{"compound": "ZrTi3V2N6", "space_group": "Pmm2", "system": "-0.8% biaxial strain in the (001) plane", "method": "DFT-PBE", "DOS near E_F (about ±0.4 eV) [states/eV per atom]": 0.563}
{"compound": "cubic CoSe2", "space_group": "Pa-3", "method": "DFT-PBEsol", "DOS near E_F (about ±0.4 eV) [states/eV per atom]": 0.715}
{"compound": "MoNiSiGe", "space_group": "Pmm2", "method": "DFT-PBEsol", "DOS near E_F (about ±0.4 eV) [states/eV per atom]": 0.551}
{"compound": "rhenium bismuth oxide ReBiO4", "space_group": "Cmcm", "system": "-3% uniaxial strain parallel to [001]", "method": "DFT (LDA)", "DOS near E_F (about ±0.4 eV) [states/eV per atom]": 0.227, "energy difference ΔE with respect to the unstrained lattice [meV atom⁻¹]": 7.249, "uniaxial normal stress (compression negative) [GPa]": -5.670}
{"compound": "Ba4O12SbScTa2", "space_group": "P4/mmm", "method": "vdW-DF-cx", "DOS near E_F (about ±0.4 eV) [states/eV per atom]": 0.122}
{"compound": "vanadium niobium oxide VNbO4", "space_group": "I-4m2", "system": "ferromagnetic order", "method": "MS2", "DOS near E_F (about ±0.4 eV) [states/eV per atom]": 0.220, "spin polarization around the Fermi energy [%]": 80.62, "largest local spin magnetic moment μ_spin [μ_B]": 1.759}
{"compound": "tungsten molybdenum nitride W3Mo5N8", "space_group": "Pm", "method": "DFT (r2SCAN)", "DOS near E_F (about ±0.4 eV) [states/eV per atom]": 0.354}
{"compound": "Ge2PbSi", "space_group": "P3m1", "system": "same cell size and shape as SnSiGe2", "method": "LAK", "DOS near E_F (about ±0.4 eV) [states/eV per atom]": 0.098}
{"compound": "magnesium cobalt oxide MgCo3O4", "space_group": "P2/m", "method": "DFT-PBEsol", "DOS near E_F (about ±0.4 eV) [states/eV per atom]": 0.722, "largest local spin magnetic moment μ_spin [μ_B]": 2.353}
{"compound": "titanium platinum nickel silicide Ti4PtNi3Si4", "space_group": "Pm", "system": "under biaxial strain of +1.2% in the (001) plane", "method": "vdW-DF-cx", "remark": "doubtful: the average over energy may be far from the value at the Fermi level itself, and can even change the other way", "DOS near E_F (about ±0.4 eV) [states/eV per atom]": 0.533}
{"compound": "TiTaWCo9", "space_group": "P4mm", "method": "DFT-PBEsol", "DOS near E_F (about ±0.4 eV) [states/eV per atom]": 1.042}
{"compound": "Ti12Zn2TlSn intermetallic", "space_group": "P-6m2", "method": "DFT (r2SCAN)", "DOS near E_F (about ±0.4 eV) [states/eV per atom]": 1.059}
{"compound": "Fe5NiO8", "space_group": "R-3m", "system": "-1.5% biaxial strain in the (10-10) plane", "method": "DFT-PBE", "remark": "not the ground state; doubtful", "DOS near E_F (about ±0.4 eV) [states/eV per atom]": 0.692, "spin polarization around the Fermi energy [%]": -92.59, "largest local spin magnetic moment μ_spin [μ_B]": 3.480, "energy difference ΔE with respect to the unstrained lattice [meV atom⁻¹]": 3.282, "average of the two in-plane principal stresses (tension taken as positive) [GPa]": -3.391}
{"compound": "Zr2WMo3N6", "space_group": "P3m1", "system": "-2% biaxial strain in the (11-20) plane", "method": "DFT-PBEsol", "DOS near E_F (about ±0.4 eV) [states/eV per atom]": 0.371, "energy difference ΔE with respect to the unstrained lattice [meV atom⁻¹]": 18.90, "average of the two in-plane principal stresses (tension taken as positive) [GPa]": -14.50}
{"compound": "monoclinic C5Nb6", "system": "under biaxial strain of +1.2% in the (001) plane", "method": "AM05", "DOS near E_F (about ±0.4 eV) [states/eV per atom]": 0.347}
{"compound": "TaWSe4", "space_group": "C2/m", "system": "+3% uniaxial strain along [001], other dimensions held", "method": "PBE+D3(BJ)", "remark": "doubtful", "DOS near E_F (about ±0.4 eV) [states/eV per atom]": 0.451}